{"formula": "aqueous conversion of [Bi(C2H3N3)2(H2O)6]³⁺ (square antiprismatic, singlet, ligand bound by 2 ring N, protonated at ring N ×2) to [Bi(C2H3N3)2(H2O)7]³⁺ (capped square antiprismatic, singlet, ligand bound by 2 ring N, protonated at ring N ×2)", "case": "balanced by liquid water; ligand, in any protonation state: 1,2,4-triazole", "xc": "r2SCAN-D4/SMD//B3LYP-D4 with no outer waters", "remark": "not checked against measurements", "standard ΔG at 25 °C [kJ/mol]": 5.9}